Task: estimate the r2SCAN result for a N–N defect pair (N_O–N_O) in monoclinic ZrO2 (P21/c, #14) (charge +3, at a 3-fold site of O, C1 symmetry, local vibrational mode: the only one, mainly a stretch of N-N).
Answer: mode kinetic energy fraction on one of the two defect N atoms 0.50 and E_kin(atom)/E_kin(mode) for the other of the two N atoms in the defect 0.50